Computed values

formula; symmetry; system; theory; remark; isotropic component of the sulfur-33 hyperfine interaction [MHz]; anisotropic ³³S hyperfine parameter b (A∥ = a + 2b) [MHz]
alpha-quartz SiO2; P3221; P on Si's site next to S on O's site, charge 0, spin 1/2, about C1 symmetry, nucleus: S with 1 Si at 2.06 Å and 1 P at 2.23 Å, part of the defect, 2.23 Å from the atom with the most spin; r2SCAN on HSE06 geometries; "this charge is never the stable one; the isotropic part lacks core polarization"; 46.5; 37.6